Computed values

Ca$_{4}$SiTe$_{2}$ (I$\bar{4}$2d) | r2SCAN | theoretical band gap 1.4 eV
spinel magnesium orthogermanate(1 0 0) slab | r2SCAN | ionization potential 7.7 eV
BaSrCu$_{4}$O$_{4}$ (I$\bar{4}$m2) | HSEsol | net moment 0.0 μB per atom
Mg$_{3}$Hf$_{4}$Co$_{4}$Cu$_{3}$Sb$_{7}$(0 1 0) slab (Imm2), no spin | r2SCAN | work function 4.2 eV
Bi2CdO4 (P21/c) | r²SCAN+rVV10 | density 8.55 g/cm³ | energy above competing phases 31 meV/atom | cohesive energy 3.85 eV/atom
RbW$_{2}$O$_{5}$ (Pnma) | r2SCAN | density 7.43 g/cm³ | energy above competing phases 212 meV/atom | cohesive energy 5.90 eV/atom | states at Fermi level 0.07 per eV per atom
Ti$_{3}$Al$_{5}$ (C2/m) | r2SCAN | density 3.65 g/cm³ | energy above competing phases 32 meV/atom | cohesive energy 4.43 eV/atom | states at Fermi level 0.54 per eV per atom
Cs$_{2}$PbSe$_{2}$(1 0 $\bar{1}$) slab (P2$_{1}$/c) | r²SCAN+rVV10 | surface energy 0.2 J/m²
Rb7Ce3EuGdS12 (P2) | r²SCAN+rVV10 (remark: the magnetic order is undecided) | largest atomic moment 6.97 μB | magnetisation 0.23 T | size of the spin polarisation at Fermi level 100 % | lead of parallel spins over the best other order 0.0 meV per magnetic atom
CuGeO$_{3}$ (copper germanate) (P2$_{1}$/m) | r²SCAN+U+rVV10 | lead of parallel spins over the best other order -13.4 meV per magnetic atom
CoRhGe$_{2}$(1 0 1) slab (Pmn2$_{1}$) | RPBE | adsorption energy of whole H2 in RPBE -0.07 eV
Ag2Te2S (C2/m), (001) surface | RPBE (remark: relaxed again to a c axis 28% longer than its try's) | adsorption energy of O by RPBE 1.76 eV
Zn$_{9}$B$_{2}$N$_{8}$(1 1 0) slab (P2$_{1}$3) | r2SCAN | ionization potential 4.3 eV
Cs6Sb2Se7 (P21) | HSE06+D3 | theoretical band gap 2.1 eV
Nd$_{3}$CuO$_{6}$ (P2/m) | r2SCAN | shear modulus 50 GPa | Young's modulus 133 GPa
YHf$_{2}$GaN (Cmcm) | r2SCAN | net moment 0.0 μB per atom
Al$_{4}$O$_{2}$(BO$_{4}$)(BO$_{3}$) (Cmc2$_{1}$), (0 1 0) face | r2SCAN | surface energy 0.5 J/m²
Na$_{2}$MgO$_{2}$ (Ibam) | r2SCAN | net moment 0.0 μB per atom
YAg$_{3}$Si$_{2}$O$_{7}$ (P6$_{3}$/m) | r2SCAN | electronic permittivity by r2SCAN 3.60
Ir$_{5}$Si$_{3}$ (Pbam) | r2SCAN | shear modulus 100 GPa | Young's modulus 265 GPa
Al$_{23}$Ge$_{6}$MoO$_{48}$ (Pm) | r2SCAN | shear modulus 106 GPa | Young's modulus 268 GPa
Zn$_{15}$PdSn$_{8}$O$_{32}$ (C2/m) | DD-r²SCANH with spin-orbit coupling | theoretical band gap 2.5 eV
GdBi$_{11}$Ge$_{12}$Te$_{36}$ (P321) | r²SCAN+rVV10 (remark: the magnetic order is undecided) | net moment 0.1 μB per atom
Ge28Sb3 (R3m), (10-10) surface | r²SCAN+rVV10 | surface energy 1.1 J/m²